DFT (r2SCAN) gives CaAu in Pm-3m a calculated energy band gap of 0.00 eV.